Calculations on SrScPt2Ga4 [Amm2] with TPSS yield a density of electronic states g(E) within roughly 0.2 eV on either side of the Fermi level of 0.509 states/eV per atom.
With LAK, we obtain for fluorite-type PtAl2 [Fm-3m] (-3.6% uniaxial strain along [001], other dimensions held) a density of electronic states g(E) within roughly 0.2 eV on either side of the Fermi level of 0.369 states/eV per atom, an average vF of 10.38 10⁵ m/s, a total energy per atom referenced to zero strain of 13.70 meV per atom and a uniaxial stress (tension positive) of -7.261 GPa.
With LDA (VWN), we obtain for NbV₄Zr [F4̄3m] a density of electronic states g(E) within roughly 0.2 eV on either side of the Fermi level of 1.767 states/eV per atom.
Calculations on LuMgY [I4mm] (using the MgLaY cell parameters) with BEEF-vdW (remark: doubtful: the average over energy may be far from the value at the Fermi level itself, and can even change the other way) yield a density of electronic states g(E) within roughly 0.2 eV on either side of the Fermi level of 1.657 states/eV per atom.
With optB88-vdW, we obtain for Ca₂Mg₃Y [P4/mmm] a density of electronic states g(E) within roughly 0.2 eV on either side of the Fermi level of 1.046 states/eV per atom.
With MS0, we obtain for AlGaPt₂Sr [I4̄m2] a density of electronic states g(E) within roughly 0.2 eV on either side of the Fermi level of 0.459 states/eV per atom.
With TASK, we obtain for Au3Cu [Pm-3m] (remark: doubtful) a density of electronic states g(E) within roughly 0.2 eV on either side of the Fermi level of 0.306 states/eV per atom.
With PBEsol, we obtain for ordered Ga₁.₅Al₀.₅NP [P3m1] (using the Ga₃AlN₂As₂ cell parameters) a density of electronic states g(E) within roughly 0.2 eV on either side of the Fermi level of 0.090 states/eV per atom.